Q: What does ωB97M-V//ωB97X-D3(BJ) give for the gas-phase dissociation mmp⁺ (rearranged) → Me2CO + CH2OMe⁺ (parent molecule: 1-methoxy-2-methyl-2-propoxyl radical) (remark: not checked against measurements)?
A: The dissociation energy (T = 0 K) is 1.45 eV.

Q: What does ωB97M-V//ωB97X-D3(BJ) give for the gas-phase dissociation PtMe3⁻ → PtMe2 + CH3⁻ (remark: not checked against measurements)?
A: The dissociation energy (T = 0 K) is 3.25 eV.

Q: What does ωB97M-V//ωB97X-D3(BJ) give for the gas-phase dissociation SnH(OMe)3⁺ → Sn(OMe)3 + H⁺ (remark: not checked against measurements)?
A: The dissociation energy (T = 0 K) is 7.27 eV.

Task: estimate the ωB97M-V//ωB97X-D3(BJ) result for the gas-phase dissociation TeHPh⁻ → TeH + Ph⁻ (remark: not checked against measurements; the ion is at best metastable).
Answer: dissociation energy (T = 0 K) 1.39 eV

Task: estimate the ωB97M-V//ωB97X-D3(BJ) result for the fragmentation of gaseous RuOCl2⁺ to RuOCl⁺ and a neutral Cl atom (remark: not checked against measurements).
Answer: dissociation energy (T = 0 K) 2.52 eV

Task: estimate the ωB97M-V//ωB97X-D3(BJ) result for V(SiH3)Cl3⁻(g) → VCl3(g) + SiH3⁻(g) (remark: not checked against measurements).
Answer: dissociation energy (T = 0 K) 3.59 eV

Q: What does ωB97M-V//ωB97X-D3(BJ) give for the gas-phase dissociation GeF4(NMe3)⁻ → GeF3(NMe3) + F⁻ (remark: not checked against measurements)?
A: The dissociation energy (T = 0 K) is 2.65 eV.

Q: What does ωB97M-V//ωB97X-D3(BJ) give for the gas-phase dissociation CF3C≡CH⁻ → CF3CC + H⁻ (parent molecule: 3,3,3-trifluoropropyne) (remark: not checked against measurements; the ion is at best metastable)?
A: The dissociation energy (T = 0 K) is 5.00 eV.

Q: What does ωB97M-V//ωB97X-D3(BJ) give for the gas-phase dissociation AgMe⁻ → Ag + CH3⁻ (remark: not checked against measurements)?
A: The dissociation energy (T = 0 K) is 2.25 eV.

Q: What does ωB97M-V//ωB97X-D3(BJ) give for the gas-phase dissociation TeO2F2⁺ → TeO2F + F⁺ (remark: not checked against measurements)?
A: The dissociation energy (T = 0 K) is 8.65 eV.

Task: estimate the ωB97M-V//ωB97X-D3(BJ) result for MoOBr⁺ → Br⁺ + MoO in the gas phase (remark: not checked against measurements).
Answer: dissociation energy (T = 0 K) 7.58 eV

Q: What does ωB97M-V//ωB97X-D3(BJ) give for the gas-phase dissociation SnMe2(NH2)2⁻ → SnMe2(NH2)⁻ + NH2 (remark: not checked against measurements; the ion is at best metastable)?
A: The dissociation energy (T = 0 K) is 1.20 eV.

Task: estimate the ωB97M-V//ωB97X-D3(BJ) result for the breakup of free Co(CO)2(NO)(N2)⁺ into the NO⁺ fragment ion and its neutral partner Co(CO)2(N2) (remark: not checked against measurements; spin-contaminated).
Answer: dissociation energy (T = 0 K) 3.71 eV

Task: estimate the ωB97M-V//ωB97X-D3(BJ) result for the CH2⁺ + N dissociation channel of the isolated, rearranged H2CN⁺ ion (parent molecule: methaniminyl radical) (remark: not checked against measurements).
Answer: dissociation energy (T = 0 K) 9.39 eV

Q: What does ωB97M-V//ωB97X-D3(BJ) give for the gas-phase dissociation Hhfac⁺ → CF3C(O)CHC(CF2)OH⁺ + F (parent molecule: hexafluoroacetylacetone (enol)) (remark: not checked against measurements)?
A: The dissociation energy (T = 0 K) is 3.16 eV.

Q: What does ωB97M-V//ωB97X-D3(BJ) give for the gas-phase dissociation Pt(MeCp)Me3⁻ (rearranged) → Pt(MeCp)Me2⁻ + CH3 (remark: not checked against measurements)?
A: The dissociation energy (T = 0 K) is 0.87 eV.

Q: What does ωB97M-V//ωB97X-D3(BJ) give for the reaction AlF⁺(g) → Al⁺(g) + F(g) (remark: not checked against measurements)?
A: The dissociation energy (T = 0 K) is 2.91 eV.

Q: What does ωB97M-V//ωB97X-D3(BJ) give for the gas-phase dissociation CHF3⁺ → CF3⁺ + H (remark: not checked against measurements)?
A: The dissociation energy (T = 0 K) is -0.02 eV.

Q: What does ωB97M-V//ωB97X-D3(BJ) give for the gas-phase dissociation SiCl3(OSiMe3)⁻ → SiCl2(OSiMe3)⁻ + Cl (remark: not checked against measurements)?
A: The dissociation energy (T = 0 K) is 2.57 eV.

Q: What does ωB97M-V//ωB97X-D3(BJ) give for the gas-phase dissociation Si(vinyl)F3⁻ → Si(vinyl)F2⁻ + F (remark: not checked against measurements; the ion is at best metastable; a dipole-bound anion wouldn't show in this basis)?
A: The dissociation energy (T = 0 K) is 5.04 eV.

Q: What does ωB97M-V//ωB97X-D3(BJ) give for the gas-phase dissociation Ga(iPr)2⁺ → Ga(iPr) + iPr⁺ (remark: not checked against measurements)?
A: The dissociation energy (T = 0 K) is 2.62 eV.

Q: What does ωB97M-V//ωB97X-D3(BJ) give for the breakup of the free negative ion SnF3Cl⁻ into SnF2Cl⁻ and F fragments (remark: not checked against measurements)?
A: The dissociation energy (T = 0 K) is 2.95 eV.

Task: estimate the ωB97M-V//ωB97X-D3(BJ) result for the gas-phase dissociation SiMe(CF3)⁻ → Si(CF3) + CH3⁻ (remark: not checked against measurements).
Answer: dissociation energy (T = 0 K) 4.56 eV

Task: estimate the ωB97M-V//ωB97X-D3(BJ) result for the gas-phase dissociation TaF2Cl2⁺ → TaFCl2 + F⁺ (remark: not checked against measurements; a ground state's spin is unsure; spin-contaminated).
Answer: dissociation energy (T = 0 K) 15.75 eV

Q: What does ωB97M-V//ωB97X-D3(BJ) give for the gas-phase dissociation AlMe3(PH3)⁺ → AlMe3⁺ + PH3 (remark: not checked against measurements)?
A: The dissociation energy (T = 0 K) is 1.06 eV.

Task: estimate the ωB97M-V//ωB97X-D3(BJ) result for SFCl⁺ → F⁺ + SCl in the gas phase (remark: not checked against measurements).
Answer: dissociation energy (T = 0 K) 11.37 eV

Q: What does ωB97M-V//ωB97X-D3(BJ) give for the gas-phase dissociation Rh(OH)3⁻ → Rh(OH)2⁻ + OH (remark: not checked against measurements)?
A: The dissociation energy (T = 0 K) is 2.84 eV.

Q: What does ωB97M-V//ωB97X-D3(BJ) give for SnCl(OH)3⁻(g) → SnCl(OH)2⁻(g) + OH(g) (remark: not checked against measurements)?
A: The dissociation energy (T = 0 K) is 1.84 eV.

Q: What does ωB97M-V//ωB97X-D3(BJ) give for the gas-phase dissociation Te(SiMe3)⁻ → Te⁻ + SiMe3 (remark: not checked against measurements)?
A: The dissociation energy (T = 0 K) is 3.19 eV.

Q: What does ωB97M-V//ωB97X-D3(BJ) give for the gas-phase dissociation Sb(vinyl)2⁻ → Sb(vinyl) + C2H3⁻ (remark: not checked against measurements)?
A: The dissociation energy (T = 0 K) is 3.31 eV.

Q: What does ωB97M-V//ωB97X-D3(BJ) give for the gas-phase dissociation CF3OCHF2⁻ (in loosely held pieces) → CF3OCHF⁻ (rearranged) + F (parent molecule: difluoromethyl trifluoromethyl ether) (remark: not checked against measurements)?
A: The dissociation energy (T = 0 K) is 2.44 eV.

Q: What does ωB97M-V//ωB97X-D3(BJ) give for the gas-phase dissociation Ta(OEt)5⁺ → Ta(OEt)4 + OEt⁺ (rearranged) (remark: not checked against measurements)?
A: The dissociation energy (T = 0 K) is 2.67 eV.